Task: estimate the EAM (force field) result for Ni6Pd2Fe in C2/m.
Answer: B0 151 GPa

Task: estimate the GGA-PBEsol result for Mg2Rh in P-62m.
Answer: B0 86 GPa

Task: estimate the r²SCAN result for Sn3Ge3N8 in Imm2.
Answer: B0 206 GPa

Task: estimate the r²SCAN result for Be2Si2As3P in C2.
Answer: B0 88 GPa